First-principles data

- WCu3SbTe3 (R3m): DFT (r2SCAN) B0 37 GPa